DFT results

When B11 TiAg (P4/nmm) is calculated with r²SCAN+SOC (remark: doubtful), the density of states within about 0.2 eV of the Fermi level is 0.494 states/eV per atom and the mean Fermi velocity is 2.727 10⁵ m/s. When a half-Heusler YbPtSb(110) slab (11.5 Å slab) is calculated with r²SCAN+SOC, the density of states within about 0.2 eV of the Fermi level is 5.417 states/eV per atom. When a Mg3PtGa3Ge2(10-10) slab (P-62m, no. 189) (17.5 Å slab) is calculated with HSE06, the density of states within about 0.2 eV of the Fermi level is 0.190 states/eV per atom. When a MgNiN(110) slab (P4/mmm, no. 123) (13.2 Å slab) is calculated with HSE06, the density of states within about 0.2 eV of the Fermi level is 0.170 states/eV per atom and the spin polarisation near the Fermi level is -92.97 %.